DFT results

PBEsol ΔSCF on HSE06 geometries run on Al2SiO5 on (0001)-oriented GaN, O atom (bonded to 1 Si at 1.62 Å and 2 Al at 1.81 to 2.09 Å; 3.1 Å from the defect's centre; 3.1 Å into the amorphous Al2SiO5 from the interface at the Ga face (0001) of GaN) at a Ga dangling bond (backed by three N) with added OH (charge 0; 0.2 Å into the amorphous Al2SiO5 from the interface at the Ga face (0001) of GaN) in a stack (remark: atoms' shifts narrowly missed their lab check; one small model of the interface) finished: ΔBE(O 1s) vs. the interior mean of defect-free amorphous Al2SiO5 = -0.07 eV, initial-state contribution to the O 1s core-level shift relative to the mean line position inside defect-free amorphous Al2SiO5 = 0.04 eV, core-hole relaxation contribution to the O 1s chemical shift vs. the defect-free a-Al2SiO5 interior average = -0.11 eV
HSE06 on r2SCAN geometries run on amorphous In-Zn mixed oxide with a molar In-to-Zn ratio of 2:1, In atom (bonded to 5 O; 2.48 Å from the defect) at an O vacancy (charge +2; the missing O was bonded to 4 In; nearest metals In at 2.4 Å, In at 2.5 Å, In at 2.5 Å, In at 2.7 Å and Zn at 3.5 Å) (remark: such values missed their lab check, which had only other elements; a learned potential made the glass; the sign means little, as η is near 1) finished: C_Q (e²qQ/h) of ¹¹⁵In = -247 MHz
LDA on rescaled PBEsol geometries run on Cu (Fm-3m), close-packed ledge of type A, with a fourfold microfacet, on (111)-oriented surfaces, unreconstructed, one layer high (remark: not checked against measurements; not resolved from the numerical error) finished: inverse-square step repulsion constant A (A/w² contribution to the step energy per length at separation w) = -51 meV Å
DD-r2SCAN run on α-quartz SiO2 (P3221), P_Si–H_i, net spin 1 μB at charge -1 and 0 μB at charge -2, in a metastable form at charge -2 (remark: one charge is never the lowest (negative U); the pair isn't bound at some charges) finished: ε(−/2−) − E_v = 9.49 eV, E_c − ε(−/2−) = 1.09 eV
r2SCAN+rVV10 run on Hf0.5Zr0.5O2 (polar orthorhombic, No. 29) doped with Al on 6.25% of cation sites and F on 3.12% of anion sites, stress-free, one quasi-random Hf15Zr15Al2O62F2 cell, single domain, axis 1 the long one and 3 along the polarization as counted from fluorite (remark: not checked against measurements) finished: elastic stiffness constant C44 = 86 GPa, elastic stiffness constant C55 = 80 GPa, elastic stiffness constant C66 = 116 GPa
ωB97X-D3(BJ) run on gas-phase abstraction by atomic O from Ni(tmeda)Cl2, giving Ni(CH3N(CH3)CH2CHN(CH3)CH3)Cl2 and OH, tmeda: tetramethylethylenediamine (remark: spin-contaminated) finished: charge on Ni in the first product from Hirshfeld population analysis = 0.19 e
r2SCAN+rVV10//rev-vdW-DF2 run on the reaction CH3CCHC* → CH2CCHC* + H* on Al-terminated Ni2Al3(10-11) (remark: the same calculation in rev-vdW-DF2 missed its lab check) finished: barrier height from the adsorbed reactant to the transition state = 1.15 eV
B3LYP-D4/C-PCM run on intermediate II of the aqueous-phase cleavage of In–O in In(OH)2(H2O)–OIn(OH)2(H2O) (In2O3 cluster) by HF2⁻ together with NH4⁺, 3 further explicit waters, etchant at 1 mol/L, its parts already together, a path on which the metal first binds the new group; at this point: with the bond whole and a new group other than water on the metal finished: d(In–O) for the bond to the leaving group = 2.176 angstrom